First-principles data

## alpha-Ta2C (P-3m1), V substituting for Ta, 1 in 18
DFT-PBEsol results
substitution energy: 0.52 eV

## TaNbC2 (P-6m2), V_Nb^0, 32-atom simulation cell, with respect to the elemental phases
SCAN results
remark: doubtful: it includes the strain energy of another functional's geometry
formation energy: 4.45 eV

## B2 NiMn (Pm-3m), (110) slab, 4.1-Å-thick slab
DFT-PBE results
density of states within about 0.2 eV of the Fermi level: 0.664 states/eV per atom
spin polarisation near the Fermi level: -19.80 %
largest spin moment on one atom: 3.523 μB

## Ge3SiO8 (Pmmm), Ga_Ge (site 3 of 3), substituted fraction x = 1/12
DFT-PBEsol results
calculated widest gap near the Fermi level: 2.347 eV
calculated gap between filled and empty levels: 0.000 eV

## 1T-SnSe2 (P-3m1), S substituting for Se, 1 in 18
MACE-MPA-0+D3(BJ) (machine-learned potential) results
substitution energy: -0.18 eV

## Pb5Se2Te3 (C2/m), (010) slab, 6.3-Å-thick slab
DFT-PBEsol results
calculated smallest direct gap: 0.986 eV

## In2Al2PAs3 (Amm2)
MACE-MPA-0 (machine-learned potential) results
shear modulus (Hill average): 27.24 GPa
Young's modulus (Hill average): 72.04 GPa

## SnGeSi10 (P1), neutral H interstitial, 24-atom cell, from the pure elements
DFT-PBEsol results
remark: doubtful: it includes the strain energy of another functional's geometry
formation energy: 1.02 eV

## magnesium phosphide (Mg3P2) (P-3m1), V_Mg^0 (6-fold site), 30-atom supercell
DFT-PBEsol results
remark: doubtful: the moment doesn't fit the electron count, so bands are partly filled on this k-mesh
net spin moment of the cell: 0.833 μB
largest spin moment on one atom: 0.038 μB

## rock-salt lead sulfide (Fm-3m)
DFT-HSE06 results
calculated smallest direct gap: 0.612 eV
measured: smallest direct gap 0.41 eV (rocksalt, 300 K)

## Al4TaNb3O16 (Immm), neutral Al vacancy (site 1 of 2), 24-atom cell
DFT-PBEsol results
remark: doubtful: the moment doesn't fit the electron count, so bands are partly filled on this k-mesh
calculated widest gap near the Fermi level: 1.733 eV
calculated gap between filled and empty levels: 0.000 eV

## Sn2Se3S (R-3m)
mBJ results
mean electron effective mass: 0.39 m_e